{"formula": "a-SiOₓ (x = 1.75, Si₄₀O₇₀ model)", "case": "reaction Si-Si + HBr → Si-Br + H-Si of one molecule with one Si-Si bond, representative site, bond length 2.32 Å, first shell of attacked Si: 3 O + 1 Si, first shell of leaving Si: 2 O + 2 Si at 106°, 106°, 117° to the bond", "xc": "r2SCAN+rVV10", "remark": "the glass is a bond-switching model; other bonds change too", "ZPE(TS) − ZPE(free gas) − ZPE(empty glass) [eV]": 0.03, "change in zero-point energy on reaction (from the free molecule and the empty glass) [eV]": 0.10}
{"formula": "a-HfSiO₄", "case": "reaction Si-O + NH3 → Si-NH2 + H-O of one molecule with one Si-O bond, attack on Si bonded to 4 O, cleaving one typical 1.62 Å bond to O that bridges 2 Si at 133°", "xc": "r2SCAN+rVV10", "remark": "a learned potential made the glass; other bonds change too; a higher saddle may lie on the way; the search may have missed a lower form", "ZPE(TS) − ZPE(free gas) − ZPE(empty glass) [eV]": 0.00}